Computed values

| Crystal | Symmetry | Case | Method | Remark | Result |
|---|---|---|---|---|---|
| ZnSiSb2 | #122 | - | r²SCAN with spin–orbit coupling | The undoped crystal's own electrons and holes change the coefficient by 10 μV/K or more up to 10¹⁹ per cm³ at 900 K, and the second set's often at heavier doping and lower temperature too. Those values hang on the gap, and on giving electrons and holes the same relaxation time. r2SCAN usually makes a gap too narrow. HSE06 gives these bands a gap of 1.02 eV | Seebeck coefficient along a at zero doping and T = 600 K -87 uV/K; Seebeck coefficient along a at zero doping and T = 900 K -77 uV/K; intrinsic c-axis thermopower at 600 K -112 uV/K; intrinsic c-axis thermopower at 900 K -94 uV/K |
| CrPSeS3 | #12 | 600 K | r²SCAN+rVV10 | - | median mean free path (MFP) of heat-conducting phonons 35 nm; v_median of heat-carrying phonons 2.6 km s⁻¹; median lifetime of heat-carrying phonons 12 ps |
| Ba(O2)3 | #15 | - | HSE06 | - | high-frequency dielectric constant 3.57; index of refraction (n) 1.89; optical anisotropy Δn 0.380; electronic zero-frequency reflectivity R(0) 0.095; electronic polarizability volume 12.5 Å³ per formula unit |
| CuCr4GeS8 | #216 | 300 K | r²SCAN | - | 50% thermal conductivity accumulation frequency 59 cm-1; 90% thermal conductivity accumulation frequency 155 cm-1 |
| Na4Ga3Ge3O12I | P-43n | at 600 K | r²SCAN | - | frequency at which the normalised accumulated lattice thermal conductivity for 100 nm crystallites reaches 50% 38 cm-1; frequency at which the normalised accumulated lattice thermal conductivity for 100 nm crystallites reaches 90% 141 cm-1 |
| FeC6H2O4N2·2H2O | P-1 | - | HSE06 | - | high-frequency dielectric constant 3.89; index of refraction (n) 1.97; optical anisotropy Δn 1.000; electronic zero-frequency reflectivity R(0) 0.107; electronic polarizability volume 22.4 Å³ per formula unit |
| CaTe2O5 | P21/c | - | r²SCAN | - | average on-site force constant of Ca 127 N/m; average on-site force constant of Te 460 N/m; average on-site force constant of O 207 N/m |
| Mn2ZrSnO6 | R3 | at 300 K | r²SCAN+U | - | a-axis phonon thermal conductivity κph 7.3 W/(m K); LTC along the b-axis 7.3 W/(m K); c-axis phonon thermal conductivity kph 6.8 W/(m K) |
| MgMo2O4 | #227 | 600 K | r²SCAN+U | - | 50% thermal conductivity accumulation frequency 71 cm-1; 90% thermal conductivity accumulation frequency 159 cm-1 |
| Lu3BiO3 | C2/m | at 300 K | r²SCAN | - | median mean free path (MFP) of heat-conducting phonons 6.7 nm; v_median of heat-carrying phonons 1.8 km s⁻¹; median lifetime of heat-carrying phonons 4.7 ps |
| Sr3Al4O9 | #2 | 600 K | r²SCAN | - | 50% thermal conductivity accumulation frequency 48 cm-1; 90% thermal conductivity accumulation frequency 256 cm-1 |
| CdAlSbS | #160 | - | r²SCAN+rVV10 | - | average on-site force constant of Cd 77 N/m; average on-site force constant of Al 160 N/m; average on-site force constant of Sb 158 N/m; average on-site force constant of S 121 N/m |